Q: What does r²SCAN give for rhombohedral Co$_{3}$RuS$_{8}$ (R-3)?
A: The g(E$_{F}$) is 0.31 per eV per atom.

Task: estimate the r²SCAN+rVV10 result for monoclinic C$_{8}$H$_{8}$Br$_{2}$Pt (P2$_{1}$/c).
Answer: C–H nearest-neighbor distance 1.08 angstrom, Pt–C nearest-neighbor distance 2.16 angstrom and Pt–Br nearest-neighbor distance 2.45 angstrom